Computed values

Crystal, Symmetry, Case, observed, Method, Remark, Result
Pd2MgDy2, P4/mbm, -, -, r2SCAN, 4f moments left out, net moment 0.00 μB per atom
Lu2TlC, R-3m, -, -, r2SCAN, -, density 11.24 g/cm³; energy above competing phases -19 meV/atom; cohesive energy 5.16 eV/atom; states at Fermi level 0.38 per eV per atom
paraelectric lithium niobate, R-3c, wavelength: 193, "LiNbO3 (R3c): refractive index = 2.15 (at 1300 nm), size of the birefringence = 0.09 (single crystal, at 589 nm)", "HSE06 with independent particles, at long wavelengths", -, long-wave refractive index by independent particles on HSE06's bands 2.19; long-wave birefringence by independent particles on HSE06's bands 0.057
Ni8Co(411) slab, I4/mmm, -, -, r2SCAN, -, work function 4.66 eV
AlOF, Pmn21, -, -, r2SCAN, -, density 3.67 g/cm³; energy above competing phases 90 meV/atom; cohesive energy 5.91 eV/atom
Mg2VO3, P-3m1, -, -, r²SCAN+U, -, density 4.28 g/cm³; energy above competing phases -1 meV/atom
AlIrSc2, F-43m, -, -, r2SCAN, -, volume 16.9 Å³ per atom
Au3AgRb3, Cmcm, -, -, r²SCAN+rVV10, -, lowest plasma frequency of any direction 2.07 eV; highest plasma frequency of any direction 4.79 eV; plasma frequency along a 2.85 eV; plasma frequency along b 2.07 eV; plasma frequency along c 4.79 eV; root-mean-square Fermi velocity 7.57 10⁵ m/s
Fe3Ni3B2, P21, -, -, r2SCAN, -, net moment 1.04 μB per atom
SrCuF4, I4/mcm, -, -, r²SCAN+U, -, bulk modulus 75 GPa
BiHgSrNa, P4/nmm, -, -, r²SCAN+rVV10, -, volume 29.6 Å³ per atom
ScPt2FeO6, Cccm, -, -, r²SCAN+U, -, net moment 0.00 μB per atom
SnCu4Li, F-43m, -, -, "r²SCAN, from the Fermi surface", -, mean plasma frequency 6.33 eV
Ni13Zn3O16, Pm-3n, -, -, r²SCAN+U, -, volume 9.2 Å³ per atom
Sc2Sb3Te, P4mm, (110) surface, -, r2SCAN, -, surface energy 0.40 J/m²
GaBeBO4, R-3, -, -, Boltzmann equation in r²SCAN, -, "share of the lattice thermal conductivity that is tunnelling between modes at 300 K by the Boltzmann equation in r2SCAN 4.19 %; ratio of the best direction's lattice thermal conductivity to the worst's at 300 K by the Boltzmann equation in r2SCAN 1.48; lattice thermal conductivity in its worst direction at 300 K by the Boltzmann equation in r2SCAN 11.81 W/(m K); mean width of the phonons, as a share of their frequency, at 300 K by the Boltzmann equation in r2SCAN 0.71 %; mean lattice thermal conductivity at 300 K by the Boltzmann equation in r2SCAN 13.72 W/(m K)"